Calculated properties

We ran PBEsol on a supported Ag_5 cluster on bare TaC(100) (putative global minimum, unreacted with the surface) (remark: the same calculation in r2SCAN+rVV10 missed its lab check) and found that its energy gain per atom on clustering of isolated adatoms (positive if clustering is favorable) is 0.63 eV, its detachment energy of one atom to an isolated adatom is 0.74 eV, its energy per atom above the bulk-metal reference is 0.64 eV, its E_bind per atom, free-atom reference (positive = stable) is 2.45 eV and its binding energy relative to separate adsorbed clusters of 3 and 2 atoms (positive if bound) is 1.26 eV.
When Au ad-cluster of 2 atoms on a freestanding MoS2 sheet one layer thick, lacking one in 16 of its top S atoms (putative global minimum, unreacted with the surface) is calculated with HSE06+D3(BJ)//r2SCAN+rVV10 (remark: the same calculation in r2SCAN+rVV10 missed its lab check; each separated part has a vacancy of its own), the energy gain per atom on clustering of isolated adatoms (positive if clustering is favorable) is -0.67 eV and the detachment energy of one atom to an isolated adatom is -1.33 eV.
We ran r2SCAN+rVV10 on a 5-atom Ag cluster on Ru(0001), with a full layer of H in fcc hollows (putative global minimum, unreacted with the surface) (remark: this method missed its lab check) and found that its energy gain per atom on clustering of isolated adatoms (positive if clustering is favorable) is 0.40 eV, its detachment energy of one atom to an isolated adatom is 0.44 eV, its energy per atom above the bulk-metal reference is 0.77 eV, its E_bind per atom, free-atom reference (positive = stable) is 2.40 eV and its binding energy relative to separate adsorbed clusters of 3 and 2 atoms (positive if bound) is 0.88 eV.
When a 6-atom Ni cluster on bare β-Si3N4(0001) (putative global minimum, unreacted with the surface) is calculated with rev-vdW-DF2 (remark: the same calculation in r2SCAN+rVV10 missed its lab check; the surface is metastable, as it has a lower form), the energy gain per atom on clustering of isolated adatoms (positive if clustering is favorable) is 0.00 eV, the detachment energy of one atom to an isolated adatom is -0.10 eV, the energy per atom above the bulk-metal reference is 0.35 eV, the binding energy relative to separate adsorbed clusters of 4 and 2 atoms (positive if bound) is -0.31 eV and the binding energy relative to separate adsorbed clusters of 3 and 3 atoms (positive if bound) is -0.33 eV.
When an Ni cluster (n = 6) deposited on α-cristobalite SiO2(101) with 4.9 Q³ (single) silanols per nm² (putative global minimum, unreacted with the surface) is calculated with rev-vdW-DF2 (remark: the same calculation in r2SCAN+rVV10 missed its lab check; may include a change of the surface itself; rests on an intact structure that is metastable against reacting with the surface; the program warned about an electronic state), the energy gain per atom on clustering of isolated adatoms (positive if clustering is favorable) is 1.31 eV, the detachment energy of one atom to an isolated adatom is 1.73 eV, the energy per atom above the bulk-metal reference is 2.07 eV, the E_bind per atom, free-atom reference (positive = stable) is 2.81 eV, the binding energy relative to separate adsorbed clusters of 4 and 2 atoms (positive if bound) is 2.54 eV and the binding energy relative to separate adsorbed clusters of 3 and 3 atoms (positive if bound) is 2.66 eV.
We ran r2SCAN+rVV10 on a 3-atom Au cluster on the bare, p(2×2)-reconstructed Si(100) surface with buckled dimers (putative global minimum, unreacted with the surface) (remark: this method missed its lab check; may include a change of the surface itself; rests on an intact structure that is metastable against reacting with the surface) and found that its energy gain per atom on clustering of isolated adatoms (positive if clustering is favorable) is 0.01 eV, its detachment energy of one atom to an isolated adatom is -0.09 eV, its energy per atom above the bulk-metal reference is 0.06 eV and its E_bind per atom, free-atom reference (positive = stable) is 3.76 eV.
When a 6-atom Ru cluster on bare α-Al2O3(0001) (lowest form found, unreacted with the surface) is calculated with PBEsol (remark: the same calculation in r2SCAN+rVV10 missed its lab check; the flat form isn't level), the energy gain per atom on clustering of isolated adatoms (positive if clustering is favorable) is 2.89 eV, the detachment energy of one atom to an isolated adatom is 3.43 eV, the energy per atom above the bulk-metal reference is 2.67 eV, the E_bind per atom, free-atom reference (positive = stable) is 5.09 eV, the binding energy relative to separate adsorbed clusters of 4 and 2 atoms (positive if bound) is 3.95 eV and the binding energy relative to separate adsorbed clusters of 3 and 3 atoms (positive if bound) is 4.99 eV.
We ran PBEsol on Ir5 cluster on Ti(0001) (putative global minimum, unreacted with the surface) (remark: the same calculation in r2SCAN+rVV10 missed its lab check; includes a change of the slab's own moment; a larger cell may hold a lower, longer shape; the program warned about an electronic state; the slab's magnetism may be an artefact) and found that its energy gain per atom on clustering of isolated adatoms (positive if clustering is favorable) is -0.07 eV and its detachment energy of one atom to an isolated adatom is -0.07 eV.
We ran PBEsol on a supported Cu_6 cluster on bare RuO2(110) (putative global minimum, unreacted with the surface) (remark: the same calculation in r2SCAN+rVV10 missed its lab check; the slab's magnetism may be an artefact) and found that its energy gain per atom on clustering of isolated adatoms (positive if clustering is favorable) is 0.86 eV, its detachment energy of one atom to an isolated adatom is 0.46 eV, its energy per atom above the bulk-metal reference is 0.75 eV, its E_bind per atom, free-atom reference (positive = stable) is 3.33 eV, its binding energy relative to separate adsorbed clusters of 4 and 2 atoms (positive if bound) is 0.15 eV and its binding energy relative to separate adsorbed clusters of 3 and 3 atoms (positive if bound) is 0.98 eV.
We ran HSE06+D3(BJ)//r2SCAN+rVV10 on Sb_4 supported on single-layer h-BN (putative global minimum, unreacted with the surface) (remark: the same calculation in r2SCAN+rVV10 missed its lab check) and found that its energy gain per atom on clustering of isolated adatoms (positive if clustering is favorable) is 2.21 eV, its E_bind per atom, free-atom reference (positive = stable) is 2.46 eV and its binding energy relative to separate adsorbed clusters of 2 and 2 atoms (positive if bound) is 3.33 eV.
We ran RPBE on Mo4 cluster on Cu(100) (putative global minimum, unreacted with the surface) (remark: the same calculation in r2SCAN+rVV10 missed its lab check) and found that its energy gain per atom on clustering of isolated adatoms (positive if clustering is favorable) is 1.83 eV, its detachment energy of one atom to an isolated adatom is 2.74 eV, its energy per atom above the bulk-metal reference is 1.65 eV, its E_bind per atom, free-atom reference (positive = stable) is 4.01 eV and its binding energy relative to separate adsorbed clusters of 2 and 2 atoms (positive if bound) is 1.86 eV.
We ran rev-vdW-DF2 on Mo_2 on clean rutile TiO2(110) (putative global minimum, unreacted with the surface) (remark: the same calculation in r2SCAN+rVV10 missed its lab check; depends on the slab's thickness) and found that its energy gain per atom on clustering of isolated adatoms (positive if clustering is favorable) is 0.91 eV, its detachment energy of one atom to an isolated adatom is 1.82 eV, its energy per atom above the bulk-metal reference is 2.81 eV and its E_bind per atom, free-atom reference (positive = stable) is 3.95 eV.
We ran PBEsol on W_6 on O-terminated TiN(111), O filling every site of the next N layer (putative global minimum, unreacted with the surface) (remark: the same calculation in r2SCAN+rVV10 missed its lab check; an idealized termination) and found that its energy gain per atom on clustering of isolated adatoms (positive if clustering is favorable) is 1.13 eV, its energy per atom above the bulk-metal reference is 2.97 eV and its E_bind per atom, free-atom reference (positive = stable) is 6.18 eV.
We ran r2SCAN+rVV10 on Co6 cluster adsorbed on graphene (putative global minimum, unreacted with the surface) (remark: this method missed its lab check) and found that its energy gain per atom on clustering of isolated adatoms (positive if clustering is favorable) is 1.80 eV, its detachment energy of one atom to an isolated adatom is 2.76 eV, its E_bind per atom, free-atom reference (positive = stable) is 2.61 eV, its binding energy relative to separate adsorbed clusters of 4 and 2 atoms (positive if bound) is 3.24 eV and its binding energy relative to separate adsorbed clusters of 3 and 3 atoms (positive if bound) is 3.33 eV.
When a 2-atom Ni cluster on bare GaN(10-10) (lowest form found, unreacted with the surface) is calculated with HSE06+D3(BJ)//r2SCAN+rVV10 (remark: the same calculation in r2SCAN+rVV10 missed its lab check), the energy gain per atom on clustering of isolated adatoms (positive if clustering is favorable) is 0.46 eV, the detachment energy of one atom to an isolated adatom is 0.92 eV and the E_bind per atom, free-atom reference (positive = stable) is 2.93 eV.
We ran r2SCAN+rVV10 on a supported Al_3 cluster on bare NiAl(110) (putative global minimum, unreacted with the surface) (remark: this method missed its lab check) and found that its energy gain per atom on clustering of isolated adatoms (positive if clustering is favorable) is 0.24 eV, its detachment energy of one atom to an isolated adatom is 0.36 eV, its energy per atom above the bulk-metal reference is 0.03 eV and its E_bind per atom, free-atom reference (positive = stable) is 3.71 eV.